Calculated properties

Calculations on a surface Mo atom (bonded to 10 Mo, and to C and W of the adsorbate; level with the adsorbate-free surface's top heavy atom) beside the adsorbed product of the step W(CO)6 → W(CO)5* + CO* on clean Mo(110) surface (coverage 0.89 per nm²) with r2SCAN on r2SCAN+rVV10 geometries (remark: the product may have lower forms) yield a ground-state q_Bader(Mo) of 0.19 e and a net Bader charge of the core-ionized molybdenum atom, core-hole charge included of -0.28 e.